Simulation summary

Cs<sub>2</sub>Y<sub>2</sub>Hg<sub>2</sub>Se<sub>3</sub>S<sub>3</sub> (Cm, no. 8) was studied in r²SCAN, where its conduction-band effective mass equals 0.30 m0.